DFT results

| Formula | Symmetry | Case | Method | Hole mass (harmonic mean over directions) [m_e] | Energy relative to the unstrained cell [meV/atom] | Mean in-plane stress, positive in tension [GPa] |
|---|---|---|---|---|---|---|
| Mg2Zn4Se5Te | Cm | (100) plane strained biaxially by +2%, remaining dimensions unchanged | r2SCAN | 0.384 | 7.515 | 2.449 |
| InAl3SbAs3 | P3m1 | +1% biaxial strain in the (0001) plane | r2SCAN | 0.242 | 2.273 | 1.403 |